## Si(111) surface capped with one H per outermost atom and then modified by adding HCl at an areal density of 5.2 nm⁻², recoil ejection of Cl from the surface, outermost Cl atom with 1 Cl-Si bond to the surface, recoil along the outward surface normal, 1.15 nm² cell, 0 K
r²SCAN+rVV10 on r²SCAN geometries results
remark: the same calculation in r2SCAN missed its lab check on differences between elements' cohesive energies
frozen-atom removal energy (to take neutral Cl far away with every atom frozen): 4.53 eV